Calculated properties

Formula, Symmetry, System, Functional, Remark, Result
cubic GaAs, "F-43m, #216", "substitutional As on the Ga site at the (111) intrinsic stacking fault, charge 0", r2SCAN (VASP), not checked against measurements, "segregation energy at the site closest to the fault plane (negative = bound) -0.180 eV; change in the fault energy per 1% of sites (of the Ga sites, estimated for a dilute random solution) -3.3 mJ/m²"
cubic AlAs, "F-43m, #216", "zinc on an aluminum site at an antiphase domain boundary lying on (110), after sliding sideways from the ideal structure, charge -1", HSE06 on r2SCAN geometries, not checked against measurements; the reference site may not be converged, segregation energy at the site closest to the fault plane (negative = bound) 0.114 eV; segregation energy at the lowest-energy site near the fault (negative = bound) -0.064 eV
hexagonal InN, "P63mc, #186", "substitutional Fe on the In site at the (10-10) IDB*, charge 0", r²SCAN, not checked against measurements, segregation energy at the site closest to the fault plane (negative = bound) -0.057 eV; segregation energy at the lowest-energy site near the fault (negative = bound) -0.081 eV
cubic Ru, "Fm-3m, #225", oxygen interstitial at a coherent twin boundary (CTB) lying on (111), r²SCAN, not checked against measurements, minimum segregation energy over the fault sites (E_seg < 0 when bound) 0.169 eV; segregation energy at the lowest-energy site near the fault (negative = bound) 0.049 eV
Ge substituting for one Zr atom at a depth of 1.1 Å in Si-terminated ZrSi2(021), -, "axes c < a < b, Ge relaxes off the site", r2SCAN+rVV10 on rescaled rev-vdW-DF2 geometries, "the same calculation in rev-vdW-DF2 missed its lab check on pure metals; metastable, as a structure with a displaced host atom lies lower; reference state: metastable, as a structure with a displaced host atom lies lower", segregation energy E_seg with respect to the same type of site at a depth of 4.6 Å (negative if this site is favoured) -1.25 eV
cubic InP, "F-43m, #216", "He in an interstitial site at the intrinsic (111) stacking fault, charge 0", PBEsol on rescaled r2SCAN geometries (VASP), not checked against measurements, minimum segregation energy over the fault sites (E_seg < 0 when bound) -0.167 eV
cubic W, "Im-3m, #229", W-site Ca at the energy barrier top for 1/2[1-11] shear on (110), RPBE on r2SCAN geometries, not checked against measurements; the reference site may not be converged, segregation energy at the site closest to the fault plane (negative = bound) -0.726 eV
SiC, P63mc, "Zr on Si's site at the triple Shockley stacking fault (5,3) on (0001), 4H polytype, Zhdanov numbers counted towards the Si face, charge 0", HSE06 on r2SCAN geometries (VASP), not checked against measurements, "segregation energy at the site closest to the fault plane (relative to the bulk cubic site, negative if bound) 0.215 eV; minimum segregation energy over sites near the fault (with respect to the cubic site in the bulk, negative for attraction) 0.014 eV"
Cu, Fm-3m, S on Cu's site at the top of the slip by 1/6[11-2] on (111), r²SCAN, not checked against measurements, "segregation energy at the site closest to the fault plane (negative = bound) -0.188 eV; change in fault energy per 1% of sites, estimated for a dilute random solid solution -12.0 mJ/m²"
cubic GaN, "F-43m, #216", "substitutional Mn on the Ga site at the (111) intrinsic stacking fault, charge -1", PBEsol on r2SCAN geometries, not checked against measurements, "dopant segregation energy at the site closest to the fault plane, taken from the side of the polar fault with the lower dopant energy, negative values meaning segregation is favored 0.155 eV; dopant segregation energy at the most favorable site near the fault, taken from the side of the polar fault with the lower dopant energy, negative values meaning segregation is favored 0.001 eV"
RuAl, Pm-3m, "Ta on Al's site at the antiphase boundary on (112), with a shift of 1/2[11-1], after sliding sideways from the ideal structure", RPBE on r2SCAN geometries, "not checked against measurements; may be too low, as whole planes slid", segregation energy at the site closest to the fault plane (negative = bound) 0.500 eV; segregation energy at the lowest-energy site near the fault (negative = bound) 0.223 eV
cubic InAs, "F-43m, #216", "helium interstitial at a coherent twin boundary (CTB) lying on (111), a rotation twin, charge 0", r²SCAN, not checked against measurements, minimum segregation energy over the fault sites (E_seg < 0 when bound) -0.164 eV
Ti in place of one Si atom 0.6 Å below the Co/Si-terminated CoSi(100) surface, -, -, r2SCAN+rVV10 on rescaled rev-vdW-DF2 geometries, the same calculation in rev-vdW-DF2 missed its lab check on pure metals; the slab may have a lower magnetic state, segregation energy E_seg with respect to the same type of site at a depth of 4.4 Å (negative if this site is favoured) -0.28 eV
B in place of one Ti atom 2.8 Å below the Si/Ti-terminated C54-TiSi2(131) surface, -, "axes a < b < c, B relaxes off the site", BEEF-vdW on rescaled rev-vdW-DF2 geometries, "the same calculation in rev-vdW-DF2 missed its lab check on pure metals; a host atom moved far off its site; metastable, as the impurity lies lower away from the site; reference state: metastable, as the impurity lies lower away from the site", segregation energy E_seg with respect to the same type of site at a depth of 4.6 Å (negative if this site is favoured) -0.62 eV
cubic Ag, "Fm-3m, #225", Ag-site Mn at the energy barrier top for 1/6[11-2] shear on (111), r²SCAN, not checked against measurements, "segregation energy at the site closest to the fault plane (negative = bound) 0.016 eV; segregation energy at the lowest-energy site near the fault (negative = bound) 0.001 eV; change in fault energy per 1% of sites, estimated for a dilute random solid solution 0.7 mJ/m²"
cubic TiN, "Fm-3m, #225", N-site C at the energy barrier top for 1/2[1-10] shear on (110), RPBE on r2SCAN geometries, not checked against measurements, segregation energy at the site closest to the fault plane (negative = bound) 0.467 eV; segregation energy at the lowest-energy site near the fault (negative = bound) -0.068 eV